{"formula": "tiemannite (mercury selenide)", "case": "Ni dopant on a Hg site, on 1 of 16 sublattice sites", "xc": "PBEsol+DMFT", "largest long-lived d-shell local moment in the paramagnetic state [μB]": 0.700, "highest instantaneous on-site magnetic moment of the d electrons [μB]": 1.047}
{"formula": "Ba4La4Sb3As", "sg": "Amm2", "xc": "PET-OMat-S (machine-learned potential)", "polycrystalline transverse sound velocity [km/s]": 1.643, "Debye temperature from elastic constants [K]": 162.5}
{"formula": "scandium aluminate perovskite", "sg": "Pnma, no. 62", "case": "Cd dopant on a Sc site, on 1 of 8 sublattice sites", "xc": "DFT (r2SCAN)", "M_tot per cell [μB]": 1, "maximum local spin moment [μB]": 0.156}
{"formula": "Ta2Sn3SSe9", "sg": "P3m1", "xc": "r2SCAN+D3(BJ)", "N(E) within ~0.4 eV of E_F [states/eV per atom]": 0.277}
{"formula": "Ag₄Ti", "sg": "C2/m, no. 12", "case": "W dopant on a Ti site, on 1 of 6 sublattice sites", "xc": "DFT (r2SCAN)", "substitution energy E_sub [eV]": 3.46}
{"formula": "fluorite-type PtSn2", "sg": "Fm-3m", "case": "W substituting for Sn, 1 in 16", "xc": "DFT-PBEsol", "remark": "doubtful", "substitution energy E_sub [eV]": 2.42}
{"formula": "InScTe₃", "sg": "Cmc2₁, no. 36", "case": "2D sheet, 2-layer", "xc": "hybrid DFT (HSE06)", "IP [eV]": 5.63}
{"formula": "AuAgS₂", "sg": "P2₁/c, no. 14", "xc": "DFT (r2SCAN)", "calculated largest gap near E_F [eV]": 0.336, "calculated energy of the lowest unoccupied state relative to the highest occupied state [eV]": 0.336}
{"formula": "K2NiF6", "sg": "Fm-3m", "case": "(111) surface, 14.0 Å film", "xc": "hybrid DFT (HSE06)", "IP [eV]": 9.71}
{"formula": "Ba4Mo2S5O3", "sg": "C2/m", "xc": "SOGGA", "remark": "doubtful: it includes the strain energy of another functional's geometry", "Ba₂MoO₄–Ba₂MoS₄ mixing energy (I4/mmm endmembers as reference) [meV/atom]": 14.85}
{"formula": "dicalcium silicate (Ca₂SiO₄)", "sg": "C2/c, no. 15", "xc": "hybrid DFT (HSE06)", "cell length a [Å]": 5.755, "lattice parameter b [Å]": 11.07, "unit-cell edge length c [Å]": 6.582, "D_calc [g/cm³]": 2.994, "mean NN distance [Å]": 1.829, "angle between the a and c axes of the conventional cell [deg]": 114.3, "expt.": "Ca2SiO4 (belite): density = 3.28 g/cm³"}
{"formula": "W₂Ti₂N₃", "sg": "I4/mmm, no. 139", "case": "P dopant on a N site (next to 4 Ti and 2 W), on 1 of 15 sublattice sites", "xc": "DFT (r2SCAN)", "N(E) within ~0.4 eV of E_F [states/eV per atom]": 0.367}